Computed values

At the rev-vdW-DF2 level, rhombohedral Ga2CS in R3m, No. 160 shows a reciprocal of the direction-averaged inverse hole effective mass of 0.277 m0. According to DFT-PBE, Ta5Ge3 in I4/mcm (-0.5% uniaxial strain along [110]) has a density of states within about 0.4 eV of the Fermi energy of 0.384 states/eV per atom, an E_strained − E_unstrained of 0.355 meV per atom and a stress along the uniaxial loading direction (positive for tension) of -1.381 GPa. At the DFT-PBEsol level, zircon-type ScPO4 in I4_1/amd, No. 141 (+0.5% biaxial strain in the (001) plane) (remark: without LO-TO splitting) shows a highest Γ-point phonon frequency of 1051 cm^-1. According to DFT-PBE, rhombohedral BaHfSbBi in R3m, No. 160 has a density of states within about 0.2 eV of the Fermi energy of 0.241 states/eV per atom and an average vF of 5.679 10⁵ m/s. According to DFT (LDA), monoclinic HfZrI4Cl4 in P2, No. 3 (on the lattice of HfZrBr4Cl4) has a theoretical minimum direct band gap of 0.933 eV. At the DFT-PBE level, B1 PbTe (+1.2% uniaxial strain along [001]) shows a minimum optical phonon frequency ω_min at the Γ point (imaginary modes negative) of 19.81 cm^-1. According to r²SCAN+D3(BJ), orthorhombic BPS4 in I222, No. 23 (remark: doubtful: it includes the strain energy of another functional's geometry) has a formation energy of -0.43 eV/atom. According to DFT-PBE, orthorhombic AlNbO4 in Pmn2_1, No. 31 has a theoretical minimum direct band gap of 2.389 eV. According to DFT-PBE, trigonal PdNi2 in P-3m1, No. 164 has a density of states within about 0.2 eV of the Fermi energy of 1.542 states/eV per atom, an average vF of 2.704 10⁵ m/s, a spin polarization near the Fermi level of -76.51 % and a largest local spin magnetic moment μ_spin of 0.767 μB. According to DFT-PBEsol, β-NaFeO2-type LiInSe2 has an atomic volume of 25.9 Å³ per atom. According to MACE-MPA-0 (machine-learned potential), tetragonal LaLuAl2O6 in I-42m, No. 121 (+2% biaxial strain in the (001) plane) has an E_strained − E_unstrained of 7.637 meV per atom and a mean in-plane normal stress in the tension-positive convention of 5.557 GPa. According to DFT (r2SCAN), rhombohedral Ti2CN in R-3m, No. 166 (+4.5% shear strain between [0001] and [11-20]) has a density of states within about 0.2 eV of the Fermi energy of 0.318 states/eV per atom, an average vF of 6.164 10⁵ m/s, an E_strained − E_unstrained of 13.28 meV per atom and a shear stress component of 9.497 GPa. At the GW (G0W0@PBE) level, α-GeTe (+1.6% biaxial strain in the (0001) plane) shows a theoretical band-gap energy of 0.59 eV. In experiments on unstrained GeTe (R3m), the optical gap is 0.8 eV (crystalline, approximate absorption edge, probably Burstein-shifted above the true gap). At the DFT-PBE level, thortveitite (Sc2Si2O7) shows an effective mass of electrons of 2.06 m0. At the MACE-MPA-0 (machine-learned potential) level, orthorhombic Sc2AuCdGe2 in Pmm2, No. 25 shows a Voigt–Reuss–Hill shear modulus of 31.36 GPa, a modulus of elasticity (Hill average) of 83.83 GPa, a polycrystalline Poisson's ratio ν (Hill average) of 0.337, a vL (polycrystal) of 4.072 km/s, a polycrystalline transverse sound velocity of 2.021 km/s and an elastic-constant Debye temperature TD of 250.3 K. According to DFT-PBE, orthorhombic Pb6W2O10Br3Cl in Amm2, No. 38 has an atomic volume of 20.1 Å³ per atom.